Computed values

The initial uptake of (cyclopentadienyl)trimethoxohafnium with no inhibitor on Cu₂O(100) (native Cu oxide model, 5.6 bridging OH/nm²) vs. a-SiO₂ (4.1 OH/nm²) (precursor partial pressure 10 Pa) was studied in transition-state theory on HSE06-D3(BJ)//r²SCAN+rVV10 (no better than guessing on published processes) (remark: r2SCAN+rVV10 missed its lab check on sticking probabilities; first steps on ideal surfaces, not a film's selectivity; one patch of a glass that a learned potential made; the slab has a lower form; this approach missed its lab check on selectivity), where its base-10 logarithm of the oxidized-Cu-to-SiO₂ uptake rate ratio at 150 °C equals 0.0, its base-10 logarithm of the oxidized-Cu-to-SiO₂ uptake rate ratio at 250 °C equals 0.0 and its base-10 logarithm of the oxidized-Cu-to-SiO₂ uptake rate ratio at 350 °C equals 0.3.